Simulation summary

With HSE06, we obtain for LiC2O2 (space group C2/m) a formation energy from the elements of -1.12 eV atom⁻¹. Calculations on Co2TaTiSi2 (space group Amm2) with rVV10 yield a formation energy from the elements of -0.28 eV atom⁻¹. With AM05, we obtain for RuLiF6 (space group R-3) a formation energy from the elements of -2.12 eV atom⁻¹. Calculations on Al2GaN3 (space group C222) with LDA yield a formation energy from the elements of -1.35 eV atom⁻¹. With r²SCAN, we obtain for BiAgFr2Br2Cl4 (space group I4/mmm) a formation energy from the elements of -1.51 eV atom⁻¹. Calculations on CdZnSc4O8 (space group F-43m) with LDA yield a formation energy from the elements of -3.19 eV atom⁻¹. Calculations on VTiGe (space group Ima2) with optB86b-vdW yield a formation energy from the elements of -0.37 eV atom⁻¹. With rev-vdW-DF2, we obtain for AuCs3I2 (space group I4/mmm) a formation energy from the elements of -1.31 eV atom⁻¹. Calculations on Mg4InSn (space group P4/mmm) with GGA-PBEsol yield a formation energy from the elements of -0.11 eV atom⁻¹. With GGA-PBEsol, we obtain for AlB2-type Zn2Sc a formation energy from the elements of -0.38 eV atom⁻¹. Calculations on Pt6AuSb (space group Fm-3m) with vdW-DF-C09 yield a formation energy from the elements of -0.06 eV atom⁻¹. With LAK, we obtain for γ′-Ni4N a formation energy from the elements of 0.10 eV atom⁻¹.